Computed values

| Formula | Symmetry | Case | Theory | Remark | Result |
|---|---|---|---|---|---|
| Zn2SnO4 | P4122 | interstitial H | r²SCAN with HSE06 band edges | a lower state may be missing | upper limit of the stable charge-state range 1 e; lower limit of the stable charge states 0.00 e |
| Ru(0001), with a quarter layer of O in hcp hollows (2×2) | - | C atom (in C13H17HfO; bonded to H, 2 C and Hf; one of 8 alike) of reacted Hf(MeCp)2Me(OMe) (split into C13H17HfO (on O) and CH3 (on Ru)), coverage 0.57 per nm² | r²SCAN ΔSCF on r²SCAN+rVV10 geometries | its lab check passed, but had no case like this; other products may be lower; a charge-transfer final state, so the main line may lie higher | C 1s binding energy (referenced to the Fermi level, calibrated to one measured line) 284.60 eV |
| a-In-Zn-O (cation ratio In:Zn = 2:1) | - | Zn atom (bonded to 4 O; 2.41 Å from the defect) at interstitial H (charge -1; as a hydroxyl; nearest metals Zn at 2.4 Å, In at 2.5 Å, Zn at 2.6 Å, In at 2.8 Å and In at 3.1 Å) | HSE06 on r²SCAN geometries | such values missed their lab check; a learned potential made the glass; metals trap two of the electrons, and in HSE06 such forms are almost never as stable as charge +1; includes a lasting rearrangement of the glass | ⁶⁷Zn quadrupole coupling constant (C_Q) 10.7 MHz |
| clean (-111)-oriented monoclinic ZrO2 surface | - | Zr atom (bonded to 4 N, and to 2 O of the surface) of intact adsorbed Zr(NEtMe)4, coverage 0.75 × 10¹⁴ cm⁻² | HSE06 ΔSCF on r²SCAN+rVV10 geometries | its lab check passed, but had no case like this; less sure for a transition metal in a compound | Zr 3d5/2 relative binding energy (substrate line set to zero) -1.10 eV |
| gas-phase dissociation SbCl2(OtBu) → SbCl(OtBu) + Cl | - | - | B2GP-PLYP-D3(BJ)//ωB97X-D3(BJ) | not checked against measurements | bond dissociation energy (BDE) at 0 K 3.47 eV |
| a-Ga-Zn-O (cation ratio Ga:Zn = 1:1) | - | O atom (bonded to 2 Ga and 1 Zn at 1.83 to 1.91 Å), quenched sample no. 7, free of defects | r²SCAN with semicore states | such values missed their lab check; a learned potential made the glass | nuclear quadrupole coupling constant C_Q of ¹⁷O 5.91 MHz |
| a-Ga-Zn-O (cation ratio Ga:Zn = 2:1) | - | hydroxyl's O at interstitial H (charge +1) | r²SCAN ΔSCF | a learned potential made the glass; some sites include a lasting rearrangement of the glass | 1-sigma scatter of the oxygen 1s core-electron binding energy shift (ΔCEBE) across 32 sites 0.44 eV |
| gas-phase reaction [Ti(CF3)4]2 → 2 Ti(CF3)4 | - | - | a collision-limit estimate on ωB97M(2)//PBE0-D3(BJ) | not checked against measurements; the functionals disagree widely; a species has a lower, rearranged form | upper bound on log10(k∞/s⁻¹) at 200 °C -2.9; upper bound on log10(k∞/s⁻¹) at 300 °C 1.3; upper bound on log10(k∞/s⁻¹) at 400 °C 4.2 |
| hydrogenated amorphous silicon carbide (SiC:H) with 42% H (modelled as Si40C44H60) | - | reaction Si-CH3 + HBr → Si-Br + CH4 of one molecule with one Si-CH3 bond, at one 1.88 Å bond picked for a low transition state, with the attacked Si bonded to 4 C, and the leaving C to 3 H and 1 Si at angles of 106°, 108° and 120° to the bond | rev-vdW-DF2 on r²SCAN+rVV10 geometries | barely checked against measurements; the glass is a bond-switching model; probably about 0.2 eV too low, to judge by coupled cluster on molecules | transition-state energy relative to the gas-phase molecule and pristine glass 1.28 eV; activation energy E_a from the lowest-energy pre-reaction state at the bond 0.65 eV |
| isolated Bi atom on a single MoTe2 layer | - | non-reacted adsorption configuration | HSE06+D3(BJ)//r²SCAN+rVV10 | the same calculation in r2SCAN+rVV10 missed its lab check | E_bind vs. free atom (> 0 if bound) 0.67 eV |
| a-Ga-Zn-O (cation ratio Ga:Zn = 1:5) | - | O atom (bonded to 4 Zn; 2.72 Å from the defect) at interstitial H (charge -1; as H on metal; nearest metals Zn at 1.6 Å, Zn at 1.8 Å, Zn at 3.0 Å, Zn at 3.0 Å and Zn at 3.2 Å) | HSE06 on r²SCAN geometries | such values missed their lab check; a learned potential made the glass; usually not the lowest form at this charge | nuclear quadrupole coupling constant C_Q of ¹⁷O 1.69 MHz |
| solute S atom at the coincidence boundary between the (0001) faces of Ru and Ti | - | A = 1.01 nm² per solute, coincidence lattice of 16:13 surface meshes, azimuthal rotation 13.9°, Ti strained by 2.2% and 2.2% | DFT-r2SCAN | not checked against measurements; an idealized interface, with no sites tried inside the Ti; the conductor would break within itself first | energy of segregation to the free titanium fracture surface from substitutional solution in bulk ruthenium (negative when exothermic) -5.68 eV |